DD-PBE0 on HSE06 geometries gives a vacancy of Zn next to a vacancy of Zn in InGaZnO4 [P2/m] (Ga and Zn ordered in rows, charge -1, spin 1/2, about C1 symmetry, nucleus: Ga with 4 O at 1.83 to 1.88 Å, 3.96 Å from the atom with the most spin) a nuclear quadrupole coupling constant (NQCC) of gallium-69 of -24.4 MHz and a local spin population from Voronoi analysis of 0.000 electrons.
hybrid DFT (HSE06) gives Ga on the N site in GaN (charge 0, spin 1, about C3v symmetry, nucleus: Ga with 3 N at 1.96 to 1.97 Å and 1 Ga at 2.22 Å, 2.22 Å from the atom with the most spin) a nuclear quadrupole coupling constant (NQCC) of gallium-69 of -24.0 MHz, an asymmetry of the EFG tensor of 0.00, a local spin population from Voronoi analysis of 0.006 electrons, a site-projected net spin of s character (PAW sphere) of -0.008 electrons, a p-projected spin magnetization within the atom's PAW sphere of -0.010 electrons and a d-projected spin magnetization within the atom's PAW sphere of 0.008 electrons.
r2SCAN on HSE06 geometries gives a substitutional Cr impurity at the Ga site in monoclinic Ga2O3 (charge +2, spin 1/2, on the Ga site with 4 O at a mean 1.84 Å, about Cs symmetry, nucleus: Ga with 6 O at 1.91 to 2.13 Å, 3.44 Å from the atom with the most spin, mean of 2 alike) a nuclear quadrupole coupling constant (NQCC) of gallium-69 of 18.0 MHz and a local spin population from Voronoi analysis of 0.005 electrons.